Simulation summary

crystal & case & functional & result \\
\hline
transition state for the gas-phase silylation reaction Mo(CH$_{2}$CHCH$_{2}$)$_{4}$ + Si$_{2}$H$_{6}$ → Mo(CH$_{2}$CHCH$_{2}$)$_{3}$(SiH$_{3}$) + SiH$_{3}$CH$_{2}$CHCH$_{2}$ & singlet pathway & ωB97X-D3(BJ) & imaginary frequency ν‡ (absolute value) 205 cm-1; bond length d_Mo–Si of the additional bond between the two reacting species 2.72 Å; Mayer bond order for the additional inter-reactant Mo-Si bond 0.47; C–Si bond length for the shorter additional bond between the two reactants 2.53 Å; Mayer bond order of the shorter additional C-Si bond between the two reactants 0.19; d(C–Si) of the longer extra bond linking the two reactants 2.57 Å \\
saddle point of the gas-phase protolysis reaction AlH(CH$_{3}$)$_{2}$ + HN(CH$_{3}$)$_{2}$ → AlH(N(CH$_{3}$)$_{2}$)(CH$_{3}$) + CH$_{4}$ & singlet pathway & ωB97X-D3(BJ) & imaginary frequency ν‡ (absolute value) 1498 cm-1; bond length d_Al–H of the additional bond between the two reacting species 1.79 Å; Mayer bond order for the additional inter-reactant Al-H bond 0.19; total Hirshfeld charge of the reactant 1 fragment -0.03 e \\